DFT (PBEsol) predicts that NbMnRuIr (F-43m) has a lowest optical-branch frequency at the BZ center (negative for an imaginary mode) of 176.0 cm^-1.

DFT (PBEsol) predicts that Ca2IrNiO6 (I4/m) has a cell volume per atom of 11 Å³ per atom.

hybrid DFT (HSE06) gives Ni5Pb (Cmmm) (remark: doubtful: it relaxed to a cell whose proportions differ from the given one's by over 8%; without LO-TO splitting) a highest-frequency Γ mode without LO–TO splitting of 637 cm^-1.

hybrid DFT (HSE06) predicts that BeCdZn2Te4 (P-4m2) has a computed VBM–CBM gap of 2.3 eV.

DFT (r2SCAN) gives RhTi (Cmcm) (at the lattice parameters of VRh) an average nearest-neighbor distance ⟨dNN⟩ of 2.574 Å and a first-shell ⟨d⟩ at the Ti site of 2.656 Å.

hybrid DFT (HSE06) gives ordered Hg0.4Mg0.6S0.8Se0.2 (R3m) a computed lowest direct bandgap of 1.078 eV.

hybrid DFT (HSE06) gives Mo2Nb (Fd-3m) a N(E) within ~0.4 eV of EF of 0.786 states/eV per atom and a maximum phonon frequency at Γ (simulation cell) of 364.0 cm^-1.

DFT (PBEsol) gives ordered BaMg0.5Cd0.5ZnSe3 (C2/m) a B0 of 32 GPa.